Calculated properties

Calculations on Na₂RbSe₄Ta [I4̄2m, #121] with r2SCAN+D3(BJ) yield an E_f of -1.2 eV per atom.
With r2SCAN, we obtain for Ba3Sr [P4/mmm] a cell length a of 5.022 Å, a length of lattice vector c of 9.945 Å, a crystallographic density D_x of 3.307 g/cc and a mean nearest-neighbour (NN) spacing of 4.322 Å.